Simulation summary

crystal	symmetry	system	theory	DOS within ~0.4 eV of E$_F$ [states/eV per atom]
ordered Mg$_{1.5}$Zn$_{0.5}$In	P$\bar{6}$2m, hexagonal	neutral In vacancy defect, 36-atom host supercell	RPBE	0.406